Computed values

CsCl-type LiAu by r²SCAN -> average DOS within approximately ±0.2 eV of the Fermi level 0.222 states/eV per atom, Fermi velocity averaged over the Fermi surface 11.82 10⁵ m/s
hcp Ir [P6$_{3}$/mmc] by LAK -> average DOS within approximately ±0.2 eV of the Fermi level 1.191 states/eV per atom
Hf1 Nb1 Si4 Ti2 [Pmmm], at a pressure of 4 GPa by GGA-PBE -> average DOS within approximately ±0.2 eV of the Fermi level 0.559 states/eV per atom
Bi1 Ga1 In1 N1 [P3m1], [11-20]–[1-100] shear strain: +3.38% by rev-vdW-DF2 -> average DOS within approximately ±0.2 eV of the Fermi level 0.201 states/eV per atom, Fermi velocity averaged over the Fermi surface 9.478 10⁵ m/s, ΔE vs. the undeformed cell 2.099 meV/atom, shearing stress 0.813 GPa
hexagonal TaB$_{2}$, at a pressure of 6 GPa by SCAN -> average DOS within approximately ±0.2 eV of the Fermi level 0.314 states/eV per atom, Fermi velocity averaged over the Fermi surface 9.416 10⁵ m/s
B1 YAs, at a pressure of 3 GPa by GGA-PBEsol -> average DOS within approximately ±0.2 eV of the Fermi level 0.118 states/eV per atom
CuAl2 [P-3m1], on the lattice of NiAl2 by LDA -> average DOS within approximately ±0.2 eV of the Fermi level 0.226 states/eV per atom
Al1 La2 O6 Ru1 [P4/mmm], at a pressure of 3 GPa by GGA-PBEsol -> average DOS within approximately ±0.2 eV of the Fermi level 0.348 states/eV per atom, spin polarization near the Fermi level -4.11 %, largest atomic spin magnetic moment 0.128 μB